Computed values

wurtzite AlN in #186, B_{Al}-Mg_{Al} pair, charge -1, atom: Mg with 4 N at 2.01 to 2.07 Å, part of the defect; DFT (r2SCAN); Bader charge of Mg (ground state): 1.61 e